First-principles data

When an O atom (neighbours Zn at 2.06 Å (which has 4 O), In at 2.14 Å (6 O), In at 2.28 Å (6 O), In at 2.28 Å (6 O); 2.49 Å from the defect) at interstitial H (charge -1; as H on metal; nearest metals Zn at 1.7 Å, In at 1.9 Å, In at 2.7 Å, In at 3.1 Å and In at 3.2 Å) in amorphous In-Zn oxide (In:Zn = 2:1) is calculated with r2SCAN ΔSCF (remark: not checked against measurements; a learned potential made the glass; usually not the lowest form at this charge; without the cell's charged background, about 0.2 eV higher per unit of positive charge), the oxygen 1s core-level binding energy minus its mean value in the film without defects is -0.71 eV.

We ran r2SCAN ΔSCF on the H–Y complex (H_i–Y_Ge) in quartz-type GeO2 (charge 0, atom: O with 1 H at 0.99 Å, 1 Ge at 1.80 Å and 1 Y at 2.30 Å, 1.0 Å from the defect) (remark: such values missed their lab check) and found that its O 1s binding energy shift with respect to the pristine bulk is 1.44 eV, its O 1s initial-state CLS vs. defect-free bulk is 0.89 eV and its final-state relaxation contribution to the O 1s BE shift from the perfect-lattice value is 0.55 eV.

When an O atom (in C11H19O2; bonded to C, and to Zr of the surface; accepting an H bond from O; one of 2 alike) of reacted 2,2,6,6-tetramethyl-3,5-heptanedione (enol) (split into C11H19O2 (on Zr) and H (on O)) on ZrO2(-111) (monoclinic, hydroxylated, bridging OH at 4.5 nm⁻²) (adsorbate coverage of 0.56 per nm²) is calculated with PBEsol ΔSCF on r2SCAN+rVV10 geometries (remark: not checked against measurements; other products may be lower), the core-level O 1s binding-energy shift (relative to O bonded to C in gaseous Hthd) is -0.69 eV.

We ran PBEsol ΔSCF on HSE06 geometries on an O atom (bonded to 2 Ge at 1.75 to 1.87 Å with an angle of 106°; 2.2 Å from the defect's centre; 2.0 Å into the amorphous GeO2 from the interface) at interstitial H (charge -1; 0.1 Å into the amorphous GeO2 from the interface) in a stack of GeO2 on Ge(001) (remark: atoms' shifts narrowly missed their lab check; one small model of the interface; includes a wider rearrangement of the stack; atoms move off their sites) and found that its O 1s core-electron binding energy shift (ΔCEBE), zeroed at the interior average of the amorphous GeO2 film without the defect is -1.62 eV, its O 1s binding energy shift due to initial-state effects, relative to the line averaged over the interior of the amorphous GeO2 before the defect is introduced is -1.10 eV and its screening contribution to the O 1s binding-energy shift with respect to the average inside the a-GeO2 without the defect is -0.52 eV.

We ran HSE06 ΔSCF on an O atom (bonded to 3 Al at 1.75 to 1.89 Å; 2.7 Å from the defect's centre; 2.6 Å into the amorphous Al2O3 from the interface) at an O vacancy with 2 N in place of 2 O beside it (charge +2; 0.6 Å into the amorphous Al2O3 from the interface) in a stack of amorphous Al2O3 film on amorphous InGaZnO4 (remark: atoms' shifts narrowly missed their lab check; one small model of the interface; includes a wider rearrangement of the stack; an unsure alignment; atoms move off their sites) and found that its O 1s core-level shift relative to the same atom in the defect-free structure is 0.34 eV.

When an O atom (bonded to 1 H at 0.96 Å and 2 Hf at 2.13 Å; bonded to the added H; 1.6 Å into the amorphous HfO2 from the interface) at an O vacancy with added H (charge +3; 0.9 Å into the amorphous HfO2 from the interface) in a stack of a-HfO2/ML-WSe2 is calculated with r2SCAN ΔSCF on HSE06+D3(BJ) geometries (remark: atoms' shifts narrowly missed their lab check; one small model of the interface; includes a wider rearrangement of the stack; an unsure alignment; atoms move off their sites; the passivant doesn't stay bonded at the defect), the O 1s core-electron binding energy shift (ΔCEBE), zeroed at the interior average of the amorphous HfO2 film without the defect is 2.13 eV.

When an O atom (neighbours Ga at 1.92 Å (which has 5 O), Zn at 2.03 Å (4 O), In at 2.19 Å (4 O), In at 2.27 Å (6 O); 2.66 Å from the defect) at an O vacancy holding two H (charge 0; as two H on metals; the missing O was bonded to 1 In, 1 Ga and 1 Zn; nearest metals Ga at 1.7 Å, Zn at 2.1 Å, In at 2.2 Å, Zn at 3.4 Å and Ga at 3.5 Å) in amorphous In-Ga-Zn-O (In:Ga:Zn = 2:1:2) is calculated with HSE06 ΔSCF on r2SCAN geometries (remark: not checked against measurements; a learned potential made the glass), the oxygen 1s core-level binding energy minus its mean value in the film without defects is 0.30 eV.

When an O atom (bonded to 1 O at 1.44 Å, 1 Hf at 2.06 Å and 1 Y at 2.44 Å; bonded to the added Y; 0.6 Å into the monoclinic HfO2 from the interface) at Y on Hf's site (charge +1; 1.0 Å into the monoclinic HfO2 from the interface) in a stack of monoclinic HfO2(001) on amorphous SiO2 is calculated with HSE06 ΔSCF (remark: atoms' shifts narrowly missed their lab check; one small model of the interface), the O 1s BE shift vs. the mean BE inside defect-free m-HfO2 is 2.64 eV.

We ran HSE06 ΔSCF on r2SCAN geometries on an O atom (of a hydroxyl; neighbours Ga at 1.94 Å (which has 4 O), In at 2.20 Å (3 O), In at 2.32 Å (6 O); H at 1.019 Å; 1.02 Å from the defect) at interstitial H (charge -1; as a hydroxyl; nearest metals Ga at 2.5 Å, Ga at 2.5 Å, In at 2.6 Å, In at 2.7 Å and In at 2.8 Å) in amorphous In-Ga-Zn-O (In:Ga:Zn = 4:1:1) (remark: a learned potential made the glass; the structure isn't a minimum in HSE06; metals trap two of the electrons, and in HSE06 such forms are almost never as stable as charge +1; without the cell's charged background, about 0.2 eV higher per unit of positive charge) and found that its oxygen 1s core-level binding energy minus its mean value in the film without defects is 1.98 eV.

We ran HSE06 ΔSCF on r2SCAN geometries on the W–La complex (W_Hf–La_Hf) in monoclinic HfO2 (charge +1, atom: O with 1 W at 1.89 Å and 2 Hf at 2.21 to 2.24 Å, 1.9 Å from the defect) (remark: such values missed their lab check) and found that its O 1s core-level shift relative to the same site in the perfect crystal is 1.13 eV and its O 1s core-level binding energy shift relative to the average over O sites in the perfect crystal is 0.87 eV.

When an O atom (of a hydroxyl; neighbours Zn at 2.01 Å (which has 4 O), Zn at 2.11 Å (4 O), In at 2.21 Å (6 O); H at 0.975 Å; 0.98 Å from the defect) at interstitial H (charge -1; as a hydroxyl; nearest metals In at 2.4 Å, Zn at 2.5 Å, Zn at 2.5 Å, In at 2.6 Å and Zn at 3.4 Å) in a-In-Zn-O (cation ratio In:Zn = 1:2) is calculated with LAK ΔSCF on r2SCAN geometries (remark: a learned potential made the glass; it may ionize in a larger cell; metals trap two of the electrons, and in HSE06 such forms are almost never as stable as charge +1; without the cell's charged background, about 0.2 eV higher per unit of positive charge), the oxygen 1s core-level binding energy minus its mean value in the film without defects is 1.79 eV.

We ran LAK ΔSCF on r2SCAN geometries on an O atom (neighbours Zn at 1.90 Å (which has 3 O), In at 2.11 Å (6 O), In at 2.16 Å (3 O); 2.75 Å from the defect) at an O vacancy with one H 2.3 Å away (charge -1; as H on metal; the missing O was bonded to 1 In, 1 Ga and 1 Zn; the metals nearest to the vacant site are Ga at 1.6 Å, In at 1.8 Å, Zn at 2.6 Å, Zn at 2.9 Å and Ga at 3.4 Å) in amorphous In-Ga-Zn oxide (In:Ga:Zn = 2:1:1) (remark: not checked against measurements; a learned potential made the glass; metals trap two of the electrons, and in HSE06 such forms are almost never as stable as charge +1; without the cell's charged background, about 0.2 eV higher per unit of positive charge) and found that its oxygen 1s core-level binding energy minus its mean value in the film without defects is -0.94 eV.

We ran LAK ΔSCF on r2SCAN geometries on an O atom (of a hydroxyl; neighbours In at 2.34 Å (which has 6 O), In at 2.37 Å (6 O), In at 2.38 Å (5 O), In at 2.48 Å (6 O); H at 0.983 Å; 0.98 Å from the defect) at interstitial H (charge -1; as a hydroxyl; nearest metals In at 2.4 Å, In at 2.6 Å, In at 2.6 Å, In at 2.9 Å and In at 2.9 Å) in amorphous In2O3 (a-In2O3) (remark: a learned potential made the glass; it may ionize in a larger cell; metals trap two of the electrons, and in HSE06 such forms are almost never as stable as charge +1; includes a lasting rearrangement of the glass; without the cell's charged background, about 0.2 eV higher per unit of positive charge) and found that its oxygen 1s core-level binding energy minus its mean value in the film without defects is 1.23 eV.

When an O atom (neighbours Ga at 1.84 Å (which has 3 O), Zn at 1.86 Å (3 O), Zn at 1.93 Å (4 O); 2.34 Å from the defect) at an O vacancy (charge 0; the missing O was bonded to 2 Ga and 1 Zn; nearest metals Ga at 1.5 Å, Ga at 1.6 Å, Zn at 2.4 Å, Zn at 3.1 Å and Ga at 3.2 Å) in a-Ga-Zn-O (cation ratio Ga:Zn = 2:1) is calculated with LAK ΔSCF on r2SCAN geometries (remark: not checked against measurements; a learned potential made the glass), the oxygen 1s core-level binding energy minus its mean value in the film without defects is -0.55 eV.

When the H–Sr complex (H_i–Sr_La) in hexagonal La2O3 (charge 0, atom: O with 3 La at 2.34 to 2.42 Å and 1 Sr at 2.44 Å, 2.4 Å from the defect) is calculated with HSE06 ΔSCF on r2SCAN geometries (remark: such values missed their lab check), the O 1s core-level shift relative to the same site in the perfect crystal is -0.16 eV and the O 1s core-level binding energy shift relative to the average over O sites in the perfect crystal is -0.03 eV.

We ran r2SCAN ΔSCF on a Cu-on-Al substitution in rhombohedral LaAlO3 (charge -2, atom: O with 1 Al at 1.80 Å, 1 Cu at 2.08 Å and 4 La at 2.40 to 2.88 Å, 2.1 Å from the defect) (remark: such values missed their lab check) and found that its O 1s binding energy shift with respect to the pristine bulk is -0.84 eV, its O 1s initial-state CLS vs. defect-free bulk is -0.59 eV and its final-state relaxation contribution to the O 1s BE shift from the perfect-lattice value is -0.25 eV.